Calculated properties

Calculations on a neutral Al vacancy defect in ordered Ga1.5Al0.5O3 (space group Cm, no. 8) (40-atom cell) with DFT-PBEsol yield an average nearest-neighbor outward relaxation at the defect site of 0.241 Å and a max. displacement of host atoms of 0.463 Å.

Calculations on AgCuAl2 (space group Imm2) with DFT-PBE (remark: without LO-TO splitting) yield an ω_max(Γ) of 313 cm-1.

Calculations on a two-dimensional (2D) nanosheet of In2GaAl3Te6 with DFT-PBE (remark: doubtful) yield a VBM depth below vacuum of 5.05 eV.

With rev-vdW-DF2, we obtain for Ag2Cr3SeS5Te (space group P3, no. 143) a total magnetic moment per atom of 0.17 μ_B/atom.

With DFT-r2SCAN, we obtain for TiV3Al2C2 (space group P3m1, no. 156) a density of electronic states g(E) within roughly 0.2 eV on either side of the Fermi level of 0.479 states/eV per atom.

Calculations on C replacing N in willemite-II Si3N4 (1 in 16) with DFT (LDA) (remark: doubtful: it includes the strain energy of another functional's geometry) yield a ΔE_sub of 4.28 eV.

Calculations on the (110) surface of orthorhombic tridymite (SiO2) (space group C2221) (4.4 Å film) with DFT (LDA) (remark: doubtful: it includes the strain energy of another functional's geometry) yield a surface energy σ of 0.64 J m⁻². Measurements on SiO2 (amorphous) find a mean surface energy of 0.26 J/m² (296 K, total surface energy (enthalpy), heat of solution).

Calculations on CaMnO3(100) (space group Pnma, no. 62) (10.7 Å film) with DFT (LDA) (remark: not the ground state) yield a largest atomic spin magnetic moment of 2.892 Bohr magnetons.